PET-OMat-S (machine-learned potential) run on MnCl2Br2 in P-1, neutral Mn vacancy, 30-atom cell, from the pure elements (remark: doubtful: it includes the strain energy of another functional's geometry) finished: formation enthalpy = 3.51 eV
r2SCAN meta-GGA run on In2Ga4AlSb7 in Imm2, neutral Al-on-In antisite, 28-atom cell, from the pure elements finished: formation enthalpy = -0.10 eV
r2SCAN+rVV10 run on Ti3InS6 in P-3m1, neutral S interstitial, 30-atom cell, from the pure elements (remark: doubtful: the cells may differ in a second way, such as a distortion that only some of them made, so their differences needn't come from the stated change) finished: formation enthalpy = -0.79 eV
HSE06 hybrid DFT run on Mo3W4 in R3m, neutral vacancy on the W sublattice (next to 1 Mo and 7 W), molybdenum-rich, 28 atoms/cell (remark: doubtful: it includes the strain energy of another functional's geometry) finished: formation enthalpy = 4.16 eV
PET-MAD-S 1.6 (machine-learned potential) run on TaWIr6 in P4/mmm, neutral Ta-on-Ir antisite (site 1 of 2), 32-atom cell, from the pure elements finished: formation enthalpy = 0.54 eV
r2SCAN meta-GGA run on Sn2Si4CGe5 in R3, neutral O interstitial, 24-atom cell, from the pure elements finished: formation enthalpy = -3.07 eV
OFR2 run on Ni2ScZn in P4/mmm, neutral vacancy on the Sc sublattice, 32-atom supercell, referenced to the pure elements (remark: doubtful: it includes the strain energy of another functional's geometry) finished: formation enthalpy = 3.40 eV
DFT-LDA run on Ba3LiO9Ru2 in P-3m1, neutral Li interstitial, 30-atom supercell, referenced to the pure elements (remark: doubtful: it includes the strain energy of another functional's geometry) finished: formation enthalpy = -1.58 eV